We ran optB88-vdW on triclinic ordered Pd4AuAl0.5In0.5 [P-1] (remark: doubtful: it includes the strain energy of another functional's geometry) and found that its energy relative to the composition-weighted average of Pd4AuIn and Pd4AuAl in their C2/m forms is 4.686 meV per atom.